Simulation summary

Calculations on cubic Zr-Ir-Zn-In compound ZrIrZnIn [F-43m, No. 216] with HSE06 yield a Voigt–Reuss–Hill shear modulus of 35.44 GPa, a Young's modulus (Voigt–Reuss–Hill average) of 98.89 GPa, a C11 of 168.1 GPa, a C12 of 152.1 GPa, a C44 of 83.66 GPa and a ν_VRH of 0.395.